Computed values

compound	functional	remark	energy of formation [eV per atom]	measured
PbO-type FeSe	PET-OMat-S (machine-learned potential)	not the ground state; doubtful: it includes the strain energy of another functional's geometry	-0.28	formation enthalpy -75.3 kJ/mol (298 K)